* alpha-cristobalite SiO2 (101) surface carrying 4.9 × 10¹⁴ single silanols/cm², band of the Si-O stretch of OH bonded to Hf and Si (one mode per cell) at the reacting site before the step O-HfBr3* + NH3 → O-HfBr2(NH2)* + HBr (earlier: HfBr4 binds at O-H and loses Br as HBr), 1.6 nm² cell: rev-vdW-DF2 (remark: such values missed their lab check in r2SCAN+rVV10; less sure, as it couples to atoms that were held) harmonic wavenumber 796 cm-1
* Ru(0001) (clean), band of the bend of CH bonded to two C and Co (mixed with the skeletal bend at CH bonded to two C and Co; the 6th highest in wavenumber of 6 such; 5 modes per cell) at the reacting site after the step CoCp(CO)2 → Co(C5H5)(CO)* + CO*, 1.0 nm² cell: DFT (PBEsol) (remark: such values missed their lab check in r2SCAN+rVV10; the product may have lower forms) harmonic wavenumber (intensity-weighted mean) 807 cm-1
* (0001)-oriented β-Si3N4 with 6.0 NH2 and 6.0 NH surface species per nm², band of the antisymmetric N-H stretch of NH2 bonded to Si (one mode per cell) at the reacting site after the step Ru(chd)(CO)3 → Ru(chd)(CO)2* + CO (chd = 1,3-cyclohexadiene), 1.5 nm² cell: DFT (PBEsol) (remark: such values missed their lab check in r2SCAN+rVV10; the product may have lower forms) harmonic wavenumber 3482 cm-1